First-principles data

According to r²SCAN+U, O12 Sr4 Ti3 V1 (space group #139) has a magnetization M of 0.0 μB per atom.

At the DFT-r2SCAN level, Cr1 Ru1 Ti2 (space group #123) shows a magnetization M of 0.4 μB per atom.

According to DFT-r2SCAN, Fe1 Ge2 Ir1 Mg2 (space group #72) has a magnetization M of 0.0 μB per atom.

According to DFT-r2SCAN, La9In3N2 (space group P-3m1) has a magnetization M of 0.1 μB per atom.

At the DFT-r2SCAN level, C1 Sn3 Y5 (space group #193) shows a magnetization M of 0.1 μB per atom.

At the DFT-r2SCAN level, Mn2InCr3Se8 (space group R-3m) shows a magnetization M of 1.4 μB per atom.

At the DFT-r2SCAN level, MnCu14Si (space group Amm2) shows a magnetization M of 0.0 μB per atom.

At the DFT-r2SCAN level, Fe8 Mo3 W1 (space group #156) shows a magnetization M of 1.8 μB per atom.

At the r²SCAN+rVV10 level, C12H9MnO3S (space group P21/m) shows a magnetization M of 0.0 μB per atom.

According to DFT-r2SCAN, EuPtCd (space group Pnma) has a magnetization M of 2.3 μB per atom.

At the DFT-r2SCAN level, N1 Ti1 Zn1 Zr2 (space group #123) shows a magnetization M of 0.2 μB per atom.

At the DFT-r2SCAN level, Nb2CrCo3 (space group R-3m) shows a magnetization M of 0.0 μB per atom.

According to DFT-r2SCAN, Mn3 Ni12 Sn1 (space group #123) has a magnetization M of 1.1 μB per atom.

At the DFT-r2SCAN level, Ta4FeC2 (space group Cmcm) shows a magnetization M of 0.2 μB per atom.

At the r²SCAN+U level, Cr2SnV3(PO4)6 (space group P1) shows a magnetization M of 0.2 μB per atom.

At the DFT-r2SCAN level, Co2 Ga1 Zr6 (space group #71) shows a magnetization M of 0.0 μB per atom.